Crystal	Case	Functional	net unpaired spin inside the atomic Voronoi polyhedron [electrons]
diamond cubic Si	single vacancy adjacent to an interstitial O atom, charge +1, spin 1/2, about C2v symmetry, nucleus: Si with 4 Si at 2.36 Å, 5.74 Å from the atom with the most spin, mean of 4 alike	DD-PBE0 on HSE06 geometries	0.012